According to G₀W₀@r2SCAN, ScAl3O6 (space group Pna21) has a theoretical QP gap at the G0W0 level of 8.47 eV.

At the G₀W₀@r2SCAN level, trigonal Mg<sub>11</sub>CdZn<sub>12</sub>O<sub>24</sub> (space group P-3m1, #164) shows a theoretical QP gap at the G0W0 level of 4.40 eV.

At the G₀W₀@r2SCAN level, orthorhombic KBa<sub>3</sub>(CN<sub>2</sub>)(N<sub>3</sub>)F<sub>4</sub> (space group Cmme, #67) shows a theoretical QP gap at the G0W0 level of 6.10 eV.

According to G₀W₀@r2SCAN, orthorhombic Rb<sub>2</sub>LiAlAs<sub>2</sub> (space group Ibam, #72) has a theoretical QP gap at the G0W0 level of 2.57 eV.